Calculated properties

Formula & Space group & Case & Method & Result \\
\hline
LiNbRu2 & Fm-3m, No. 225 & keeping the NbRu2Zn lattice & HSE06 & density of states within about 0.2 eV of the Fermi level 0.551 states/eV per atom; mean Fermi velocity 5.498 10⁵ m/s \\
AlIn3N3P & P3m1, No. 156 & - & r²SCAN+D3(BJ) & density of states within about 0.2 eV of the Fermi level 0.075 states/eV per atom \\
RuNi5Cu2 & P-6m2 & - & PBEsol & density of states within about 0.2 eV of the Fermi level 1.618 states/eV per atom; spin polarisation near the Fermi level -64.28 %; largest spin moment on one atom 0.731 μB \\
V3Co & Pm-3n & +2% biaxial strain in the (110) plane, other dimensions held & r²SCAN+rVV10 & density of states within about 0.2 eV of the Fermi level 0.671 states/eV per atom; energy relative to the unstrained cell 15.66 meV/atom; mean in-plane stress, positive in tension 9.851 GPa \\